Calculations on H diffusion in Cu (bulk) with r2SCAN+rVV10 (remark: the same calculation in r2SCAN missed its lab check) yield an energy of the substitutional H above the most stable state of H there of 1.05 eV and an energy of the interstitial H above the most stable state of H there of 0.00 eV.